Compound	Space group	Method	Remark	Formation energy from the elements [eV/atom]
Sr2CaRuSe6	I4/m, no. 87	HSE06	-	-1.25
PbMg3SeTe3	Pmm2, no. 25	r²SCAN	-	-0.91
CrNi5	Cmmm	LDA	doubtful: it includes the strain energy of another functional's geometry	0.03
MgScAu2Si2	P-6m2, no. 187	OFR2	-	-0.59
LaPt4Pd	F-43m, no. 216	r²SCAN	-	-0.75
ZrAgZn2	F-43m	PBEsol	-	-0.17
Au2AgIn	I4/mmm, no. 139	optB88-vdW	-	-0.11
Pb6S5Te	C2/m	PBEsol	-	-0.51
ScGaAlN3	P-3m1, no. 164	LDA	doubtful: it includes the strain energy of another functional's geometry	-1.42
KNaSnPbBr6	R3, no. 146	LAK	doubtful: it includes the strain energy of another functional's geometry	-1.48
La3Y3Zn3AlTl2	Imm2, no. 44	MACE-MPA-0 (machine-learned potential)	-	-0.36
BaSrAlTaO6	F-43m, no. 216	r²SCAN	-	-3.37
W2O3	R-3c, no. 167	r²SCAN	-	-1.67
Ga4B2As3Sb3	P3m1, no. 156	PBEsol+D3(BJ)	-	0.22
PtMoTe4	P-6m2, no. 187	rVV10	-	-0.08
CaPtSn	P4/nmm	PBEsol	-	-0.77